We ran DFT-r2SCAN on HfCrAl (Imma, orthorhombic) and found that its theoretical band gap with spin-orbit coupling is 0.00 eV.

We ran DFT-r2SCAN on Ca2YScS4 (P2/m, monoclinic) and found that its wavelength (dip in reflectance) is 480 nm and its reflectance (dip in reflectance) is 5 %.

We ran DFT-r2SCAN on AcRuIrGe2 (I-4m2, tetragonal) and found that its permittivity at 633 nm (ε1) is 6.7 and its permittivity at 633 nm (ε2) is 15.

When hexagonal CsMnF3 (P6_3/mmc, hexagonal) is calculated with r²SCAN+U, the mean Bader basin volume (Cs) is 31.1 Å³, the mean Bader basin volume (Mn) is 10.0 Å³ and the mean Bader basin volume (F) is 14.6 Å³.

We ran DFT-r2SCAN on Nb3O (R-3c, rhombohedral) and found that its mean interband ε2 from 800 to 2500 nm is 46.

We ran DFT-r2SCAN on Ba2RhPt3Sn4 (P-4m2, tetragonal) and found that its absorption of a small sphere in water (400 to 700 nm) is 28 μm²/μm³ and its absorption of a small sphere in water (700 to 1350 nm) is 5.6 μm²/μm³.

We ran r²SCAN shifted to the HSE06 gap on Sr2CaRhO6 (P2_1/c, monoclinic) and found that its refractive index at 589 nm (at 23° from a) is 2.82, its refractive index at 589 nm (at 12° from c) is 2.95 and its refractive index at 589 nm (along b) is 3.09.

When Sr3La4O9 (R3, rhombohedral) is calculated with DFT-HSE06, the theoretical least direct gap is 4.59 eV and the theoretical band gap with spin-orbit coupling is 4.56 eV.

We ran r²SCAN+SOC on Fe2RhSn (F-43m, cubic) and found that its orbital moments (spins along a, Rh) is 0.017 μB.

When SrCaV2O6 (Pmc21) is calculated with r²SCAN+U, the mean Bader charge (Sr) is 1.62 e, the mean Bader charge (Ca) is 1.63 e, the mean Bader charge (V) is 2.21 e and the mean Bader charge (O) is -1.28 e.

When BaAu11Ge (C2/m, monoclinic) is calculated with DFT-r2SCAN, the plasma frequency is 4.09 eV, the rms Fermi velocity is 7.08 ×10⁵ m/s, the resistivity times mean free path is 22.0 ×10⁻¹⁶ Ω m², the lowest plasma frequency is 3.89 eV, the highest plasma frequency is 4.39 eV and the resistivity times mean free path along best axis is 19.8 ×10⁻¹⁶ Ω m².

We ran DFT-r2SCAN on PbCr5Se8 (C2/m) and found that its electrons per atom (filled shells, Pb 6s) is 1.9, its band centre from the Fermi level (filled shells, Pb 6s) is -8.39 eV, its electrons per atom (filled shells, Pb 6p) is 1.7, its electrons per atom (filled shells, Cr 3d) is 4.8, its band centre from the Fermi level (filled shells, Cr 3d) is -2.86 eV and its electrons per atom (filled shells, Se 4p) is 4.6.